Calculations on the reaction SiH3CH3(g) → SiH2CH3* + H* (dissociative adsorption; SiH2CH3 goes to the Ge atom and H to the Si atom) at two neighbouring rebonded atoms at a step's foot (bare Si and bare Ge) on otherwise hydrogen-terminated Si(001) 2x1 surface with rebonded SB-type steps (4.73 nm² supercell) with rev-vdW-DF2//r2SCAN+rVV10 (remark: r2SCAN+rVV10 missed its lab check on barriers) yield an activation energy from the adsorbed state of 0.24 eV, an apparent barrier referenced to separated reactants of -0.48 eV and a reverse activation barrier Ea(rev) of 1.79 eV.